Simulation summary

ωB97M-V//ωB97X-D3(BJ) gives the gas-phase dissociation WO2(NMe2)⁻ → WO(NMe2)⁻ + O (remark: not checked against measurements; a ground state's spin is unsure) a dissociation energy (T = 0 K) of 8.00 eV.
harmonic transition-state theory on r2SCAN+rVV10//rev-vdW-DF2 gives CH2C(CH2)N(ads) → CH2C(CH)N(ads) + H(ads) on Al-terminated θ-phase CuAl2(001) (remark: the same calculation in rev-vdW-DF2 missed its lab check on barriers; the surface itself rearranges) a log10 k_fwd (s⁻¹) at 200 °C of -6.9, a log10 k_fwd (s⁻¹) at 300 °C of -3.4, a log10 k_fwd (s⁻¹) at 400 °C of -0.9 and a 300 °C reverse rate constant per site at unit coverages, log10(k/s⁻¹) of 5.9.
DFT (r2SCAN) gives interstitial H in a non-crystalline In-Ga-Zn mixed oxide (In:Ga:Zn = 2:3:1 by moles of metal) (total charge -1, r(H–Ga) = 1.61 Å, r(H–Zn) = 1.74 Å, r(H···O) = 2.45 Å to the nearest O) (remark: a learned potential made the glass; this method's wavenumbers just missed their lab check) a largest harmonic wavenumber of the hydrogen vibrations of 1852 1/cm and a net atomic charge of H from Bader analysis of -0.45 e.
ωB97M-V//ωB97X-D3(BJ) gives the gas-phase dissociative ionization e⁻ + GaMe2(StBu) → GaMe2 + StBu⁺ (rearranged) + 2 e⁻ (remark: not checked against measurements) a thermodynamic threshold (T = 0 K) of 9.91 eV.
DFT (r2SCAN) predicts that Cl in place of O in the W(001)/Hf0.5Zr0.5O2 (orthorhombic)/W(001) heterostructure (interface 1, 2.3 Å from the electrode's outermost plane, site bonded to 2 Hf and 1 W, 7.5×10¹³ /cm²) (remark: one site in one model) has a Bader electrons gained by the electrode from the defect of 0.28, a Cl–W bond length, the shortest bond of the Cl atom of 2.45 Å and a qB(Cl), the net Bader charge of -0.78 e.
HSE06 ΔSCF on r2SCAN geometries predicts that an O atom (neighbours Zn at 1.99 Å (which has 4 O), In at 2.07 Å (5 O), In at 2.24 Å (6 O); 2.63 Å from the defect) at interstitial H (charge -1; as H on metal; nearest metals In at 1.7 Å, In at 2.1 Å, Zn at 2.5 Å, In at 3.2 Å and In at 3.4 Å) in amorphous indium gallium zinc oxide with an atomic ratio of In:Ga:Zn = 2:1:1 (remark: not checked against measurements; a learned potential made the glass; usually not the lowest form at this charge; includes a lasting rearrangement of the glass; without the cell's charged background, about 0.2 eV higher per unit of positive charge) has an O 1s XPS binding energy shift vs. the mean over O atoms in the defect-free film of -0.97 eV.
ωB97M-V/SMD//B3LYP-D4 gives the aqueous cleavage of the Y-O bond of YF2(H2O)-OY(OH)2(H2O) (a cluster model of Y2O3) by HF2⁻ (3 further explicit waters, etchant at 1 mol/L, an alternative to the lowest path found, a path on which the metal first binds the new group) (remark: this method missed its lab check; the metal has fewer neighbors than in many solids, so may react far more easily than its film; the metal may hold too few waters; ωB97M-V's barriers on metals are below measured ones; forms with a further bridge, which can be much lower, were left out) a ΔG‡(25 °C, largest rise from reactants or any earlier minimum) of 44.4 kJ mol⁻¹.
B2GP-PLYP-D3(BJ)//ωB97X-D3(BJ) predicts that the gas-phase ion-pair formation e⁻ + RuHCl → RuCl⁺ + H⁻ + e⁻ (remark: not checked against measurements; a ground state's spin is unsure) has a thermodynamic threshold (T = 0 K) of 9.96 eV.
LAK on r2SCAN geometries predicts that a Zn atom (neighbours O at 1.86, 1.98, 2.03 and 2.15 Å; H at 1.75 Å; nearest metal Zn at 3.04 Å; 1.75 Å from the defect) at interstitial H (charge 0; as H on metal; nearest metals Zn at 1.7 Å, In at 2.1 Å, Zn at 3.0 Å, Zn at 3.3 Å and In at 3.4 Å) in amorphous In-Zn-O with In:Zn = 2:1 (remark: a learned potential made the glass; the structure isn't a minimum in HSE06; the isotropic part lacks core polarization; this form is never the stable one in HSE06) has a Fermi contact term a_iso for ⁶⁷Zn of -77.0 MHz, a smallest-magnitude principal component of the zinc-67 hyperfine interaction of -63.0 MHz, a zinc-67 principal hyperfine parameter A of intermediate magnitude of -68.0 MHz and a ⁶⁷Zn hyperfine coupling Azz (largest-magnitude principal value) of -99.0 MHz.
ωB97M-V//ωB97X-D3(BJ) predicts that the gas-phase dissociation AlF3(NHMe2)⁺ (in loosely held pieces) → AlF3 + HNMe2⁺ (remark: not checked against measurements) has a dissociation energy (T = 0 K) of 0.41 eV.
B2GP-PLYP-D3(BJ)//ωB97X-D3(BJ) predicts that the gas-phase dissociative electron attachment e⁻ + SiH3CH2SiH2Me → SiH3CH2SiH2⁻ + CH3 (parent molecule: 1,3-disilabutane) (remark: not checked against measurements) has a thermodynamic threshold (T = 0 K) of 2.40 eV.
DFT-PBEsol gives a 5-atom Rh cluster on Ru(0001) (lowest form found, unreacted with the surface) (remark: the same calculation in r2SCAN+rVV10 missed its lab check; a larger cell may hold a lower, longer shape) a ΔE for detaching one adatom to infinite separation on the surface of 0.82 eV.
DFT (r2SCAN) gives an O atom (neighbours Ga at 1.88 Å (which has 4 O), Ga at 1.90 Å (4 O), Ga at 2.01 Å (4 O); 2.87 Å from the defect) at an O vacancy (charge +1; the missing O was bonded to 3 Ga; nearest metals Ga at 1.7 Å, Ga at 1.9 Å, Ga at 2.2 Å, Ga at 3.4 Å and Ga at 3.5 Å) in amorphous In-Ga-O with In:Ga = 1:5 (remark: a learned potential made the glass; this form is never the stable one in HSE06) an integrated s spin density within the atom's PAW sphere of 0.010 electrons and a p component of the local spin magnetization in the PAW sphere of 0.075 electrons.
optB88-vdW//rev-vdW-DF2 predicts that the balanced reaction MoO2I2(g) + 3 CH3CH2OH(g) ⟶ Mo(s) + 2 HI(g) + 2 H2O(g) + 3 CH3CHO(g) (remark: this method missed its lab check, putting depositions too far uphill) has a reaction energy (electronic) of 3.43 eV, a ΔrG at 200 °C, pi = 1 bar for every gas of 0.86 eV, a ΔrG at 300 °C, pi = 1 bar for every gas of 0.43 eV and a ΔrG at 400 °C, pi = 1 bar for every gas of -0.01 eV.
PBEsol + Boltzmann transport with a constant mean free path gives Ge2PbSr2 in Cmmm, #65 (after r2SCAN structural relaxation, unit cell with a < c < b) (remark: the same calculation in r2SCAN missed its lab check; a component's sign depends on the scattering that is assumed) an ordinary low-field Hall coefficient RH for B ∥ a at 295 K (negative for electrons) of 2.38 ×10⁻¹⁰ m³/C, an ordinary RH at 295 K (H ∥ b, low-field limit, negative if electron-like) of 0.007 ×10⁻¹⁰ m³/C, an ordinary Hall coefficient R0 in the low-field limit (T = 295 K, H ∥ c, negative for electrons) of 4.79 ×10⁻¹⁰ m³/C and a direction-averaged ordinary low-field Hall coefficient RH at 295 K (negative for electrons) of 2.40 ×10⁻¹⁰ m³/C.
hybrid DFT (HSE06) predicts that the point defect Ni_i in baddeleyite-type HfO2 (charge +1, spin 1/2, about Ci symmetry, nucleus: O with 1 Ni at 1.98 Å and 3 Hf at 2.09 to 2.17 Å, 1.98 Å from the atom with the most spin, mean of 2 alike) has a smallest-magnitude principal value of the ¹⁷O hyperfine tensor of -19.1 MHz, a ¹⁷O HFC principal value Aii (second largest in magnitude) of -19.3 MHz, a largest-magnitude principal value of the ¹⁷O hyperfine tensor of -39.4 MHz and a core contribution to the ¹⁷O Fermi contact term of 4.46 MHz.
rev-vdW-DF2 predicts that an isolated Mn adatom on the bare TiN(100) surface (remark: the same calculation in r2SCAN+rVV10 missed its lab check on metal adatoms) has an adatom adsorption energy, E_ads = E(slab+atom) − E(slab) − E(atom) of -1.585 eV.
DFT (r2SCAN) predicts that an In atom (bonded to 6 O at 2.12 to 2.32 Å) in amorphous indium gallium zinc oxide with an atomic ratio of In:Ga:Zn = 4:1:1 (undefected host, quenched structure no. 4) (remark: such values missed their lab check, which had only other elements; a learned potential made the glass) has a quadrupole coupling constant C_Q of ¹¹⁵In of 226 MHz and an electric-field-gradient (EFG) asymmetry η of 0.39.
transition-state theory on ωB97M-V//r2SCAN+rVV10 with a CCSD(T) cluster correction predicts that the etch step (*O)2Si(OH)2 + H2O(g) → (*O)Si(OH)3 + *OH (H2O breaking the Si-O back bond) on amorphous SiO2 with 4.1 OH per nm² (at a site where one Si atom starts bonded to O at 1.60, O at 1.63, O at 1.64, O at 1.64 Å, 1.45 nm² cell) (remark: r2SCAN+rVV10 missed its lab check on barriers; a higher saddle may lie on the way; one patch of a glass that a learned potential made; one site of one small amorphous model; the surface is metastable, as it has a lower form) has a lg(r/s⁻¹) per free surface site at 25 °C, starting from the gas at a pressure of 1 Torr of -12.8, a lg(r/s⁻¹) per free surface site at 250 °C, starting from the gas at a pressure of 1 Torr of -6.5, a lg(r/s⁻¹) per free surface site at 600 °C, starting from the gas at a pressure of 1 Torr of -3.1, a log10 of the rate constant (s⁻¹) from the adsorbed state at 25 °C of -11.0, a log10 of the rate constant (s⁻¹) from the adsorbed state at 250 °C of -1.2 and a log10 of the rate constant (s⁻¹) from the adsorbed state at 600 °C of 4.0.
DD-PBE0 predicts that interstitial O in amorphous In-Zn oxide (In:Zn = 1:3) (at a site where it rests at charge 0 as a peroxide ion, with O bonded to Zn at 1.98 Å, In at 2.13 Å, and O bonded to Zn at 1.95 Å, Zn at 2.16 Å, Zn at 2.19 Å) (remark: a learned potential made the glass; not checked against measurements, and a related check on crystals missed; a single hole may be bound too weakly; one site in one model) has an effective U parameter (correlation energy) of -0.30 eV.
hybrid DFT (HSE06) predicts that P on B's site in BN in F-43m (charge +2) has a P–N distance to the 4 nearest N neighbors of 1.62 Å and a harmonic phosphorus–nitrogen stretch constant for the 4 closest nitrogen atoms of 25.5 eV/Å².
r2SCAN+rVV10//rev-vdW-DF2 predicts that the reaction Ir(acac)(CO)2* → Ir(CH3C(O)CC(CH3)O)(CO)2* + H* on Ir(111) precovered with 5.6 CO per nm² (1.61 nm² cell, acac: acetylacetonate) (remark: this method puts whole depositions too far uphill) has a reaction energy with each species adsorbed separately of -0.50 eV.
HSE06 ΔSCF on r2SCAN+rVV10 geometries gives a Cl atom (bonded to Ga of the surface) of reacted SiCl4 (split into Cl3Si (on O and Zn) and Cl (on Ga)) on bare amorphous InGaZnO4 (coverage 0.86 per nm²) (remark: its lab check passed, but had no case like this; one small patch, and a learned potential made the glass; other products may be lower) a Cl 2p3/2 BE (vs. E_vac of the adsorbate-free surface, one-point calibration to experiment) of 204.68 eV.
r2SCAN+rVV10 gives MeOH adsorbed on 4H-SiC(0001), with one OH on each top Si atom (coverage 1.02 × 10¹⁴ cm⁻², molecular state) (remark: an idealized termination) an E_def,surf of 0.26 eV, an adsorbate deformation energy of 0.01 eV, an interaction energy of adsorbate and substrate frozen in their adsorbed geometries of -0.79 eV, a ΔEc,nl on adsorption (nonlocal dispersion term) of -0.15 eV, a zero-point energy change upon adsorption (ΔZPE) of 0.07 eV and a highest adsorbate harmonic frequency of 3587 1/cm.